DFT results

- lead fluorobromide (space group #62): HSEsol theoretical Eg^dir 4.46 eV, ρ_calc 7.41 g/cm^3, decomposition energy ΔEd (compound minus competing phases) 11 meV atom⁻¹
- spinel MnSc2Se4: DFT (r2SCAN) theoretical Eg^dir 1.28 eV
- Li8O(BO3)2 (space group #2): hybrid DFT (HSE06) theoretical Eg^dir 6.30 eV
- cesium calcium chloride (space group #63): r²SCAN+rVV10 theoretical Eg^dir 5.69 eV
- rubidium cyanate (space group #99): hybrid DFT (HSE06) theoretical Eg^dir 5.76 eV
- TlAgOF2 (space group #62): hybrid DFT (HSE06) theoretical Eg^dir 0.93 eV
- scandium chloride (space group #148): r²SCAN+rVV10 theoretical Eg^dir 4.26 eV
- Cs2H17 (space group Pmm2): hybrid DFT (HSE06) theoretical Eg^dir 3.46 eV
- BaZn2As2 (space group #164): DFT (PBE) theoretical Eg^dir 0.19 eV
- cesium hexafluorophosphate (space group #225): hybrid DFT (HSE06) theoretical Eg^dir 9.26 eV
- MnPdF6 (space group Fm-3m): hybrid DFT (HSE06) theoretical Eg^dir 3.54 eV, ρ_calc 3.71 g/cm^3
- Cs3Sn2Br7 (space group #139): HSEsol theoretical Eg^dir 1.16 eV, ρ_calc 4.09 g/cm^3, decomposition energy ΔEd (compound minus competing phases) 7 meV atom⁻¹